DFT results

When Al6TeSe2S3 [#8] is calculated with PBE+D3(BJ), the density is 3.144 g cm⁻³, the mean nearest-neighbour distance is 2.404 Å, the unit-cell parameter a is 6.398 Å, the cell parameter along the b axis is 11.08 Å, the c lattice constant is 8.370 Å and the β (conventional cell) is 104.5 °.
When WTaSe2Te2 [P3m1] (at 4 GPa) is calculated with rev-vdW-DF2, the volume is 22.0 A^3/atom.
We ran MACE-MPA-0 (machine-learned potential) on RbLaAu4O8 [#82] (-3.6% biaxial strain in (001), no Poisson relaxation) and found that its E(ε) − E(0) is 23.04 meV atom⁻¹ and its mean in-plane stress (negative in compression) is -7.305 GPa.
We ran SCAN on Ni2Sn [#194] (P = 10 GPa) and found that its volume is 12.7 A^3/atom.
We ran DFT (PBE) on MgSc6HfO12 [#5] (-1.5% biaxial strain in (001), no Poisson relaxation) and found that its calculated VBM–CBM gap is 3.71 eV.
When germanium (Ge) [#194] is calculated with DFT (PBE), the lowest ω_opt(Γ) (< 0 if imaginary) is -40.28 cm^-1.
When TaVSe5 [#107] is calculated with DFT (PBEsol), the magnetization M is 0.01 μ_B/atom.
We ran DFT (PBEsol) on Rb2AgInCl6 double perovskite ((001) biaxial strain, ε = -1.5%) (remark: doubtful) and found that its hole effective mass (harmonic mean over directions) is 0.567 m_e.